Computed values

[the study of doping limits (r²SCAN+rVV10, against HSE06's band edges)] Bi1 In1 S3 (P21/m): upper limit of the Fermi level under n-type doping, measured down from the CBM = 0.23 eV, p-type doping limit above the VBM = 0.63 eV, higher of the two doping limits, each measured into the gap from its band edge = 0.63 eV
[r²SCAN] RuSi2 (Cmce), interstitial C: binding energy of a single interstitial C atom = -3.91 eV, ΔV on adding one C atom = 11.1 Å^3, difference in total cell magnetic moment (with minus without one interstitial C atom) = 0.00 μB
[r²SCAN+rVV10] Be1 Ti1 (Pm-3m): cell volume per atom = 12.5 A^3/atom
[r²SCAN] LaGeBO5 (P31): G = 65 GPa, modulus of elasticity in tension = 169 GPa
[r²SCAN] Li1 N1 Sr1 (P42/mmc): calculated band gap = 0.63 eV
[r²SCAN] Au31 Cu1 S16(01-12) surface (R-3m): surface energy σ = 0.46 J m-2
[HSE] Cl2 Ge1 Te1 (Pnna): calculated direct band gap = 1.88 eV
[r²SCAN+U] Ni2VO2(BO3) (P21212), neutral O vacancy, O-rich: formation enthalpy = 4.99 eV